First-principles data

MS-B86bl run on RhIn5 (space group Pmma), Tl substituting for In (site 2 of 4), 1 in 20 finished: density of states N(E) averaged over approximately EF ± 0.4 eV = 0.353 states/eV per atom
HSE run on orthorhombic MnIn2TeO8 (space group Cmmm), (010) face, 10.4 Å thick film finished: theoretical energy band gap = 1.78 eV
GGA-PBEsol run on tetragonal zirconium copper germanide (ZrCuGe) (space group P4/nmm) finished: formation energy per atom = -0.66 eV atom⁻¹
r²SCAN run on triclinic Al3InB2P6 (space group P1), Sn incorporated on the In sublattice (SnIn), 1 out of 4 finished: a-axis length = 3.692 Å, b = 6.160 Å, lattice parameter c = 9.732 Å, average of the 4 shortest interatomic distances from the doping site = 2.476 Å, ΔV/V (per-atom volumes) = 0.035 %
r2SCAN+rVV10 run on triclinic Ni2Ca2OF11 (space group P1), widely separated impurity pair finished: total magnetic moment per cell = 2 μ_B, maximum site-projected spin moment = 0.855 μ_B, energy change ΔE on forming the pair from isolated defects = 0.001 eV
TASK run on monoclinic AlInPSb (space group Cc), (010) face, 4.2 Å thick film finished: theoretical minimum direct band gap = 2.453 eV
PBEsol+D3(BJ) run on Ge3Se4 (space group C2/m), (010) surface, 9.3 Å film finished: density of states N(E) averaged over approximately EF ± 0.2 eV = 0.292 states/eV per atom
r²SCAN run on monoclinic GaBPSb (space group Cm), Si incorporated on the P sublattice (SiP) (next to 1 B), 1 out of 6 finished: density of states N(E) averaged over approximately EF ± 0.4 eV = 0.110 states/eV per atom